Simulation summary

Compound  Symmetry  System  Theory  Seebeck coefficient with 10²⁰ holes per cm³ at 600 K from the bands alone [μV/K]  Conductivity mass with 10²⁰ holes per cm³ at 600 K [mₑ]  Complexity factor with 10²⁰ holes per cm³ at 600 K  Peak power factor with holes at 600 K for 10 fs [μW/(cm K²)]  Peak power factor with holes at 600 K for 10 fs along the best axis [μW/(cm K²)]  Ratio of the best axis's peak power factor with holes at 600 K to the worst axis's at that doping
cotunnite-type PbBr2  Pnma  temperature: 600, bands: hse06, doping: 20  Boltzmann transport at a constant relaxation time (r2SCAN's bands fitted to HSE06's, with spin-orbit coupling)  422  4.08  1.9  33.4  46.4  1.8
Au3 K3 Sb2  R3̄m  temperature: 600, bands: hse06, doping: 20  Boltzmann transport at a constant relaxation time (r2SCAN's bands fitted to HSE06's, with spin-orbit coupling)  231  0.68  2.8  44.0  79.4  2.8
Ca2 H4 Pd1  I4/mmm  temperature: 600, bands: hse06, doping: 20  Boltzmann transport at a constant relaxation time (r2SCAN's bands fitted to HSE06's, with spin-orbit coupling)  212  0.80  1.7  16.6  25.0  842.0
Ba2 Bi1 I1  R3̄m  temperature: 600, bands: hse06, doping: 20  Boltzmann transport at a constant relaxation time (r2SCAN's bands fitted to HSE06's, with spin-orbit coupling)  203  1.28  0.8  15.1  21.0  6.1
NaH  P63/mmc  temperature: 600, bands: hse06, doping: 20  Boltzmann transport at a constant relaxation time (r2SCAN's bands fitted to HSE06's, with spin-orbit coupling)  347  1.52  3.4  42.0  90.5  5.1